DFT results

Within TASK on r²SCAN+rVV10 geometries, the short-circuited MoN(0001)/Pca2_1-ZrO2(001)/MoN(0001) heterostructure with each electrode terminated by its Mo plane (8 cation layers, mismatch taken up by straining the NiAs-type MoN, abrupt interfaces, no domain walls, P = 0 taken at cubic fluorite) (remark: the same calculation in HSE06 missed its lab check; the electrode is strained by up to 7.6%) is found to have a conduction-band offset from the electrode Fermi level (P away from the interface) of 1.48 eV, an electron barrier height for polarization directed toward the interface of 2.25 eV, a φBp at the interface where P points from the electrode into the film of 3.63 eV and a p-type Schottky barrier with polarisation pointing towards the interface of 2.87 eV.